[DFT-HSE06] InN, fluorine replacing nitrogen (FN) (remark: a further charge may be stable; this method missed its lab check): highest stable charge = 2 e, lowest stable charge = 0.00 e
[DFT-HSE06] MgO, fluorine interstitial (F_i) (remark: a lower state may be missing; the guest may have taken a host atom's site; a charge may not be stable; a further charge may be stable; this method missed its lab check): highest stable charge = 1 e
[dielectric-dependent range-separated hybrid r²SCAN] Hf-site Ta in free-standing 1T-HfSe2 single layer (remark: a charge is only barely stable): highest stable charge = 1 e, lowest stable charge = -2 e
[DD-RSH-CAM] α-As2Te3 (C2/m, monoclinic), hydrogen replacing tellurium (HTe), Wyckoff letter i, multiplicity 4, bonded to 3 As, mean bond length 2.80 Å (remark: a lower state may be missing; a charge may not be stable; a further charge may be stable; this method missed its lab check): highest stable charge = 1 e, lowest stable charge = -1 e
[dielectric-dependent range-separated hybrid r²SCAN] fluorine atom replacing sulfur in a free-standing 2H-WS2 monolayer: highest stable charge = 1 e, lowest stable charge = -1 e
[r²SCAN+rVV10 with HSE06 band edges] monoclinic As2Se3 (P2_1/c, monoclinic), silicon replacing arsenic (SiAs), occupying 4e with 3 Se neighbours at an average 2.42 Å (remark: this method missed its lab check): highest stable charge = 1 e, lowest stable charge = -1 e
[DFT-HSE06] InP, arsenic replacing indium (AsIn): highest stable charge = 2 e, lowest stable charge = 0.00 e
[r²SCAN+rVV10 with HSE06 band edges] ZnTe, aluminum replacing zinc (AlZn) (remark: a charge may not be stable; a further charge may be stable; this method missed its lab check): highest stable charge = 1 e, lowest stable charge = -1 e
[DFT-HSE06] 2H-MoS2 (P63/mmc), interstitial Ni (remark: a lower state may be missing; a further charge may be stable; this method missed its lab check): highest stable charge = 1 e, lowest stable charge = 0.00 e
[r²SCAN with HSE06 band edges] α-Ga2O3 (R-3c), interstitial Co (remark: a lower state may be missing; the carriers may be the host's own; a charge may not be stable; a further charge may be stable): highest stable charge = 4 e
[DD-RSH-CAM] cadmoselite (CdSe), aluminum replacing cadmium (AlCd) (remark: this method missed its lab check): highest stable charge = 1 e, lowest stable charge = 0.00 e
[DFT-HSE06] tetragonal BaTiO3 (P4mm), Si on O's site, on the 1b site with 2 Ti neighbours at a mean 2.05 Å (remark: the perfect host is probably unstable at 0 K; a further charge may be stable): highest stable charge = 4 e, lowest stable charge = 0.00 e